DFT results

Within r2SCAN, intermetallic PtAu2Zn (P4mm, #99) is found to have a formation energy of -0.24 eV/atom.
Nb3Al3Si2C4 (P-3m1, #164) was studied in PET-OMat-S (machine-learned potential), where its lowest optical phonon at the zone centre (negative if imaginary) equals 36.28 cm⁻¹.